| Formula | Space group | Functional | Remark | net magnetic moment μ [μB/atom] |
|---|---|---|---|---|
| LaPr3Co8As8 | P4/mmm | r2SCAN | 4f moments left out; the magnetic order is undecided | 0.0 |
| Hf2TiO6 | P42/mnm | r2SCAN | - | 0.0 |
| La2CuAl | P2_1/m | r2SCAN | - | 0.0 |
| InSbS4 | P2/m | r2SCAN+rVV10 | - | 0.0 |
| Zn8TeSe7 | F-43m | r2SCAN+rVV10 | - | 0.0 |
| orthorhombic LaScO3 | Pnma | HSE06 | - | 0.0 |
| Y2TiN | Immm | r2SCAN | - | 0.0 |
| CdAu2SnSeS3 | Cm | r2SCAN+rVV10 | - | 0.0 |
| AlNbO4 | P-42_1m | r2SCAN | - | 0.0 |
| URh2Sn | Pnma | r2SCAN | - | 0.0 |
| Ca2MnO4 | I4/mmm | r2SCAN | - | 0.0 |
| AlTeI | Pnma | HSE06 | - | 0.0 |
| Cd3ZnTe4 | P-43m | r2SCAN+rVV10 | - | 0.0 |
| Ga27As26N | F-43m | HSE06 | - | 0.0 |
| Ga2SeS | P-3m1 | HSE06+D3 | - | 0.0 |
| CsNb6Te8 | P-3 | r2SCAN+rVV10 | - | 0.0 |
| NdIr2Al2 | P4/nmm | r2SCAN | 4f moments left out | 0.0 |
| Sc3ReO | Cmcm | r2SCAN | the magnetic order is undecided | 0.0 |
| HgAlSbTe | R3m | r2SCAN+rVV10 | - | 0.0 |
| La5Bi2Sb2 | C2/m | r2SCAN+rVV10 | - | 0.0 |
| La2Zn5Al | Amm2 | r2SCAN | - | 0.0 |
| Cd3Zn12MnSe16 | I-43m | r2SCAN | the magnetic order is undecided | 0.2 |
| Na5GdMo4O16 | I41/a | r2SCAN | the magnetic order is undecided | 0.3 |
| Ag8SnAs7Se16 | P-1 | r2SCANh | - | 0.0 |